Calculated properties

At the DFT (r2SCAN) level, TiNiB2 in Cmcm shows a bulk modulus of 259 GPa.

At the r2SCAN+rVV10 level, CsCuZnAl4Ge4S12 in I-4 shows an average volume per atom of 22.4 Å³ per atom.

According to DD-r2SCANH with spin-orbit coupling, CsInW2O8 in P-3m1 has an Eg^dir − Eg (DD-r2SCANH) of 0.09 eV.

At the DFT (r2SCAN) level, Mn2Fe3Zn in P4/mmm shows a density ρ of 7.33 g/cm³, a ΔE vs. competing phases of 63 meV per atom, a cohesive energy of 3.64 eV atom⁻¹ and a N(EF) of 0.68 per eV per atom.